Computed values

DFT-PBE run on Ta3VO8 (space group P2/m) finished: lattice constant a = 4.834 Å, lattice constant b = 3.000 Å, lattice constant c = 9.709 Å, density = 8.514 g/cm³, mean distance to the nearest neighbour = 1.992 Å, β of the conventional cell = 90.19 °
DFT-PBEsol run on Cs2CuSbF6 (space group P4/mmm) finished: lattice constant a = 4.375 Å, lattice constant c = 10.13 Å, density = 4.839 g/cm³, mean distance to the nearest neighbour = 2.330 Å, shortest distance from Cu to its first shell of neighbours = 2.187 Å, longest distance from Cu to its first shell of neighbours = 2.187 Å